[r²SCAN] YNiPb [Pnma], (101) surface, ending in Y over YNiPb: change in distance of the outermost Y atoms from the slab midplane on relaxation = -0.21 Å
[r²SCAN] NiMn2O6(10-11) surface [#162], outermost layer O, subsurface O and Mn: change in distance of the outermost O atoms from the slab midplane on relaxation = -0.01 Å
[r2SCAN+rVV10] Sc2Te3(010) surface [#12], outermost layer ScTe2, subsurface Sc2Te2: change in distance of the outermost Sc atoms from the slab midplane on relaxation = -0.38 Å, change in distance of the outermost Te atoms from the slab midplane on relaxation = 0.10 Å
[r²SCAN] Ba4Mo3O10(001) surface [#139], outermost layer O, subsurface Ba: change in distance of the outermost O atoms from the slab midplane on relaxation = 0.00 Å
[r²SCAN] cubic BaTiO3 [Pm-3m], (100) surface, ending in half a plane of TiO2 over BaO: change in distance of the outermost Ti atoms from the slab midplane on relaxation = 0.03 Å
[r²SCAN] RbCaFe4As4 [P4/mmm], (001) surface, ending in half a plane of Rb over As: change in distance of the outermost Rb atoms from the slab midplane on relaxation = -0.38 Å
[r²SCAN] EuPdCd(001) surface [#62], outermost layer Eu, subsurface Pd: change in distance of the outermost Eu atoms from the slab midplane on relaxation = -0.06 Å
[r2SCAN+rVV10] CsSmZnTe3 [Cmcm], (011) surface, ending in Zn over 2 Te: change in distance of the outermost Zn atoms from the slab midplane on relaxation = -0.47 Å
[r2SCAN+rVV10] In2Sn2S3(110) surface [#15], outermost layer In, subsurface S: change in distance of the outermost In atoms from the slab midplane on relaxation = -0.58 Å
[r²SCAN] SrZrF6(111) surface [#67], outermost layer F (out of SrF), subsurface F, F, Sr (out of SrF) and ZrF: change in distance of the outermost F atoms from the slab midplane on relaxation = 0.07 Å
[r²SCAN] BiMoO4 [Cmcm], (010) surface, ending in half a plane of O over MoO: change in distance of the outermost O atoms from the slab midplane on relaxation = 0.30 Å
[r²SCAN] Hf2NbC3(0001) surface [#164], outermost layer half a layer of Nb, subsurface C: change in distance of the outermost Nb atoms from the slab midplane on relaxation = -0.29 Å
[r²SCAN] La3Ag2In4(20-1) surface [#12], outermost layer half a layer of La, subsurface Ag: change in distance of the outermost La atoms from the slab midplane on relaxation = -0.19 Å
[r²SCAN] TaSe4 [P4/mcc], (110) surface, ending in Se over Se and Ta: change in distance of the outermost Se atoms from the slab midplane on relaxation = -0.08 Å
[r²SCAN] TbAg2Si2(101) surface [#139], outermost layer half a layer of Tb, subsurface Ag: change in distance of the outermost Tb atoms from the slab midplane on relaxation = -0.42 Å
[r²SCAN] VRhZn(101) surface [#129], outermost layer half a layer of Rh, subsurface VZn: change in distance of the outermost Rh atoms from the slab midplane on relaxation = -0.09 Å